DFT results

Q: What does PBE give for β-Mn2V2O7 in C2/m (+2.4% uniaxial strain along [010])?
A: The magnetic moment per atom is 0.91 μB per atom.

Q: What does GFN1-xTB (tight binding) give for SnSi6Ge7 in R3, rhombohedral (+1.6% biaxial strain in the (0001) plane) (remark: doubtful: the result may have an error that comes from the set-up or the analysis)?
A: The reciprocal of the direction-averaged inverse hole effective mass is 0.197 m_0.

Q: What does MACE-MPA-0 (machine-learned potential) give for Be10ZnCdO12 in P1, triclinic (+1% biaxial strain in the (010) plane)?
A: The strain energy Es is 1.599 meV/atom and the ⟨σ∥⟩ (tension positive) is 3.095 GPa.

Task: estimate the PBE result for SnSi3 in C2, monoclinic.
Answer: atomic volume 21.4 Å3/atom

Q: What does PBE give for GaAlNP in P3m1?
A: The formation energy is -0.44 eV per atom.

Task: estimate the LDA result for HfZrSe4 in P-4m2, tetragonal.
Answer: atomic volume 22.6 Å3/atom

Task: estimate the PET-OMAD-S (machine-learned potential) result for InGa3Al2N6 in P3m1, trigonal.
Answer: formation energy -0.76 eV per atom

Task: estimate the HSE06@PBE result for WMo3Se3Te5 in P3m1, trigonal.
Answer: calculated Eg (direct) 1.073 eV

Task: estimate the RPBE result for MgZnO2 in R3m (-1.2% biaxial strain in the (0001) plane).
Answer: atomic volume 12.5 Å3/atom

Q: What does PBE+D3(BJ) give for W3MoS6Se2 in Imm2 (+1% biaxial strain in the (010) plane)?
A: The atomic volume is 18.3 Å3/atom.

Task: estimate the PBE result for SrCaCo2O4 in I4/mmm, tetragonal.
Answer: D_calc 5.108 g/cm3, mean nearest-neighbour distance 2.081 Å, lattice parameter a 5.424 Å, cell parameter along the c axis 6.840 Å and average nearest-neighbor distance at the 4-coordinate Co site 1.918 Å

Q: What does HSE06 give for a two-dimensional crystal of Hf2TiSnS8 (+0.8% biaxial strain in its plane)?
A: The calculated Eg (direct) is 1.615 eV.

Task: estimate the PBEsol result for CdZnTe2 in P3m1, trigonal (+1.5% biaxial strain in the (0001) plane).
Answer: strain energy Es 3.337 meV/atom and ⟨σ∥⟩ (tension positive) 1.210 GPa

Q: What does GLLB-SC give for InGa3Se3S in P3m1 (at 1.5 GPa)?
A: The calculated Eg is 1.35 eV.

Task: estimate the PET-OMat-S+D3(BJ) (machine-learned potential) result for Hg2SeTe in P-4m2 (+1.8% shear strain between [110] and [001]) (remark: without LO-TO splitting).
Answer: maximum zone-center phonon frequency (no LO-TO splitting) 149 cm^-1

Task: estimate the r2SCAN result for ZrTiCr2N4 in P2/m (remark: doubtful).
Answer: magnetic moment per atom 0.51 μB per atom